First-principles data

Task: estimate the r2SCAN (on a learned potential's structures, which DFT didn't relax again where its forces were small, with any size correction from that potential's own relaxations) result for Mg2Ti3O8 (space group P4332) (ion: Cu, by: interstitial, directions: 1).
Answer: Em (Cu_i, lowest-barrier path) 2.37 eV

Task: estimate the r2SCAN (on a learned potential's structures, which DFT didn't relax again where its forces were small, with any size correction from that potential's own relaxations) result for Zr₂GeO₆ (space group No. 15) (ion: Cu, by: interstitial, directions: 1).
Answer: Em (Cu_i, lowest-barrier path) 0.61 eV

Task: estimate the r2SCAN (on a learned potential's structures, which DFT didn't relax again where its forces were small, with any size correction from that potential's own relaxations) result for SrCa₃CdO₅ (space group No. 160).
Answer: Em (Cu_i, lowest-barrier path) 0.48 eV

Task: estimate the r2SCAN (on a learned potential's structures, which DFT didn't relax again where its forces were small, with any size correction from that potential's own relaxations) result for Ba8Hf3Ta4O24 (space group Cmmm) (ion: Cu, by: interstitial, directions: 1).
Answer: Em (Cu_i, lowest-barrier path) 3.93 eV

Task: estimate the r2SCAN+U (on a learned potential's structures, which DFT didn't relax again where its forces were small, with any size correction from that potential's own relaxations) result for Mg₃Ge₃V₂O₁₂ (space group No. 24) (ion: Cu, by: interstitial, directions: 1) (remark: here with no correction for the supercell's size).
Answer: Em (Cu_i, lowest-barrier path) 3.77 eV

Task: estimate the r2SCAN (on a learned potential's structures, which DFT didn't relax again where its forces were small, with any size correction from that potential's own relaxations) result for Sr₃Sc₂Te₂O₁₂ (space group No. 148) (ion: Cu, by: interstitial, directions: 1).
Answer: Em (Cu_i, lowest-barrier path) 3.68 eV

Q: What does r2SCAN (on a learned potential's structures, which DFT didn't relax again where its forces were small, with any size correction from that potential's own relaxations) give for Gd2Si2O7 (space group Pnma) (ion: Cu, by: interstitial, directions: 1)?
A: The Em (Cu_i, lowest-barrier path) is 1.60 eV.

Q: What does r2SCAN (on a learned potential's structures, which DFT didn't relax again where its forces were small, with any size correction from that potential's own relaxations) give for SiC (space group No. 61)?
A: The Em (Cu_i, lowest-barrier path) is 1.51 eV.

Q: What does r2SCAN (on a learned potential's structures, which DFT didn't relax again where its forces were small, with any size correction from that potential's own relaxations) give for Ce3ThO8 (space group Pm-3m) (ion: Cu, by: interstitial, directions: 1)?
A: The Em (Cu_i, lowest-barrier path) is 2.56 eV.

Q: What does r2SCAN (on a learned potential's structures, which DFT didn't relax again where its forces were small, with any size correction from that potential's own relaxations) give for BeB₂O₄ (space group No. 9) (ion: Cu, by: interstitial, directions: 1)?
A: The Em (Cu_i, lowest-barrier path) is 3.86 eV.

Task: estimate the r2SCAN (on a learned potential's structures, which DFT didn't relax again where its forces were small, with any size correction from that potential's own relaxations) result for MgS (space group No. 83) (ion: Cu, by: interstitial, directions: 1) (remark: here with no correction for the supercell's size).
Answer: Em (Cu_i, lowest-barrier path) 2.01 eV

Q: What does r2SCAN (on a learned potential's structures, which DFT didn't relax again where its forces were small, with any size correction from that potential's own relaxations) give for karrooite (MgTi₂O₅) (ion: Cu, by: interstitial, directions: 1)?
A: The Em (Cu_i, lowest-barrier path) is 0.88 eV.